## Sr5MnS6 [C2/m]
r2SCAN+rVV10 results
shear modulus of elasticity: 34.5 GPa
E: 86.1 GPa
Poisson's coefficient ν: 0.25
density: 3.72 g/cm³
K: 57.4 GPa
universal anisotropy index A^U: 0.31

## orthorhombic CoNb [No. 63]
r²SCAN results
shear modulus of elasticity: 74.4 GPa
E: 198 GPa
Poisson's coefficient ν: 0.33
density: 8.78 g/cm³
K: 190 GPa
universal anisotropy index A^U: 2.1

## triclinic Pt5Ni4 [No. 1]
r²SCAN results
shear modulus of elasticity: 81.9 GPa
E: 219 GPa
Poisson's coefficient ν: 0.34
density: 16.5 g/cm³
K: 222 GPa
universal anisotropy index A^U: 0.65

## calcium-ferrite-type Ga2CaO4
r²SCAN results
shear modulus of elasticity: 103 GPa
E: 261 GPa
Poisson's coefficient ν: 0.27
density: 5.63 g/cm³
K: 189 GPa
universal anisotropy index A^U: 0.07